Computed values

crystal	system	theory	remark	formation energy (charge 0) [eV]
an O vacancy in amorphous In-Ga-Zn oxide (In:Ga:Zn = 1:3:6)	mean over sites, Fermi level at the conduction band minimum, against ½O2	HSE06 (relaxed in HSE06)	a learned potential made the glass; not checked against measurements; some of its traps are shallow in r2SCAN, and may ionise in a larger cell	3.65